Calculated properties

crystal & space group & system & theory & remark & result & experimental value \\
\hline
Mg2Cd2Te3S & C2, No. 5 & - & r²SCAN+rVV10 & - & K0 45 GPa & - \\
MgTi3O6 & R-3 & - & r²SCAN+U & - & density 4.03 g/cm3; formation energy ΔEcp relative to the most competing phases 79 meV atom⁻¹ & - \\
La5Sb3 & P6_3/mcm, No. 193 & - & revTPSS & - & net magnetization 0.0 μB per atom & - \\
Sc3CdN & Pm-3m, No. 221 & - & r2SCAN meta-GGA & - & net magnetization 0.0 μB per atom & - \\
HfCoSi & Pnma, No. 62 & (210)-oriented surface & r2SCAN meta-GGA & - & E_vac − EF 4.4 eV & - \\
L12 DyAl3 & - & - & r2SCAN meta-GGA & - & V/N 19 Å³ per atom & - \\
In3AlP4 & I-42m & - & r²SCAN+rVV10 & - & K0 76 GPa & - \\
Hf2ReB2 & P4/mbm, No. 127 & (201)-oriented surface & r2SCAN meta-GGA & - & E_vac − EF 4.3 eV & - \\
Cu3Au-type Mn3Sb & - & - & r2SCAN meta-GGA & - & density 7.28 g/cm3; formation energy ΔEcp relative to the most competing phases 60 meV atom⁻¹; energy of cohesion 3.13 eV/atom; D(EF) 0.76 per eV per atom & - \\
tetragonal spinel copper chromite & - & - & r²SCAN+U, quasi-harmonic to first order & - & orientation-averaged CLTE at 300 K calculated with r²SCAN+U 10.0 ppm/K; mean linear thermal expansion coefficient from 300 to 1000 K calculated with r2SCAN+U 11.7 ppm/K; thermodynamic Grüneisen parameter at 300 K from r2SCAN with a Hubbard U correction 1.78; (∂p/∂T)_V (300 K, r2SCAN+U) 5.28 MPa/K & - \\
monazite praseodymium phosphate & - & - & r²SCAN+rVV10 & 4f moments left out & net magnetization 0.0 μB per atom & - \\
Os2Pt & Cmcm, No. 63 & - & r2SCAN meta-GGA & - & K0 358 GPa & - \\
ThOs2SiC & Cmcm, No. 63 & (001)-oriented surface & r²SCAN+rVV10 & - & surface energy σ 2.5 J/m² & - \\
Co17Ni12 & I-43m, No. 217 & - & r2SCAN meta-GGA & - & V/N 11 Å³ per atom & - \\
scandium tellurate (Sc2TeO6) & P321, No. 150 & - & HSE06 hybrid DFT & - & theoretical energy gap 5.0 eV & - \\
CuScW2O8 & P2/c, No. 13 & - & HSE06 hybrid DFT & - & theoretical smallest direct gap 1.97 eV & - \\
Ti4NiAl11 & P4mm, No. 99 & (114)-oriented surface & r2SCAN meta-GGA & - & surface energy σ 1.5 J/m² & - \\
Hf2N2S & P-3m1 & - & derived from HSE06, and from the study of doping limits (r²SCAN, against HSE06's band edges) & - & energy difference between the n-type and p-type doping limits 2.63 eV & - \\
La5AgTe4 & I4/m, No. 87 & elements: metals & r2SCAN meta-GGA & - & energy cost of the most favourable interchange of two atoms of different species 0.13 eV & - \\
CoAl3 & C2/m, No. 12 & - & r2SCAN meta-GGA & - & net magnetization 0.0 μB per atom & - \\
MgNi6Si4 & P-6m2 & (10-11) surface & RPA, on RPBE's structures & - & E_ads^RPA(CO) -1.50 eV & - \\
AgAlGeSe4 & I-4, No. 82 & - & G0W0 with spin-orbit coupling & - & theoretical energy gap 2.7 eV & AgAlGeSe4 (phase not stated): optical gap = 2.02 eV (298 K) \\
CuGa2AsS2 & I-4m2, No. 119 & - & a search for surface states (r²SCAN) & - & theoretical extent of unoccupied surface states into the band gap 0.00 eV; theoretical in-gap extent of occupied surface states above the bulk VBM 0.00 eV; theoretical total extent of surface states into the band gap 0.00 eV & - \\
NaPd2Ag & I4/mmm & (116) surface & r2SCAN meta-GGA & - & E_vac − EF 3.7 eV & - \\
V5Se4 & I4/m, No. 87 & ISPIN = 1 & r2SCAN meta-GGA & - & V/N 17 Å³ per atom & - \\
D019 WIr3 & P6_3/mmc, No. 194 & (20-21)-oriented surface & r2SCAN meta-GGA & - & E_vac − EF 5.2 eV & - \\
Ti2BeB3 & Pmm2, No. 25 & (110)-oriented surface & r2SCAN meta-GGA & - & surface energy σ 3.3 J/m² & - \\
CrB-type YSi & Cmcm & - & r2SCAN meta-GGA & - & V/N 22 Å³ per atom & - \\
monoclinic lanthanum oxyorthosilicate & - & - & r2SCAN meta-GGA & - & net magnetization 0.0 μB per atom & - \\
MgGeP2 & I-42d & - & r2SCAN meta-GGA & - & ΔEf -0.4 eV/atom & - \\
Sr2Ag(AsO4)2 & C2/m, No. 12 & - & r2SCAN meta-GGA & - & density 4.49 g/cm3; formation energy ΔEcp relative to the most competing phases 21 meV atom⁻¹; energy of cohesion 4.63 eV/atom & - \\
LiHf3N4 & I4/mmm, No. 139 & - & r2SCAN meta-GGA & - & ΔEf -1.8 eV/atom & - \\